DFT results

formula	symmetry	system	theory	remark	result
ThCs2I6	P-3m1, #164	(10-10)-oriented surface, 14.5 Å thin film	HISS+SOC	-	theoretical lowest direct bandgap 4.281 eV
NiCu3Pt3Co	C2, #5	-	r2SCAN	-	average distance d_avg from Cu to the 12 nearest atoms 2.647 Å
BeMg3Po4	P-43m, #215	-	r2SCAN	-	isotropic aggregate VS 1.607 km/s; ΘD (elastic) 165.8 K
WVGeSi3	Amm2, #38	Vac_Ge^{×}, calculated in a cell of 36 atoms	r2SCAN	-	N(E) within ~0.4 eV of EF 0.413 states/eV per atom
AlMgCa	P-62m, #189	In_Al (next to 6 Ca and 3 Mg), substituted fraction x = 1/9	r2SCAN	doubtful: the k-mesh, or the interpolation on it, may be too coarse	cell parameter a 8.081 Å; c-axis length 4.103 Å
RhCu5	P4/mmm	(110) surface, 7.3 Å film	r2SCAN+rVV10	-	specific surface energy 2.18 J/m²
In2Ga4N5As	P3	-	DD-r2SCANH	-	theoretical largest spacing between adjacent energy levels near the Fermi level 1.943 eV; theoretical energy of the lowest unoccupied state relative to the highest occupied state 1.943 eV
Al2InP3	C2/m, #12	-	PET-OMAD-S (machine-learned potential)	-	mean atomic volume 22.3 Å³ per atom
wolframite-type WMgO4	P2/c, #13	(001)-oriented surface, 9.9 Å thin film	PBEsol	-	VBM depth below vacuum 7.19 eV
Ga5N2As3	C2, #5	O_i^{×}, 30 atoms per supercell, pure elements as reference	r2SCAN+D3(BJ)	-	formation enthalpy -1.13 eV
Pt4HfSe10	P-3m1, #164	-	rev-vdW-DF2	-	N(E) within ~0.4 eV of EF 0.212 states/eV per atom
ZrHfH4S4	C2/m, #12	-	LDA	-	K0 27 GPa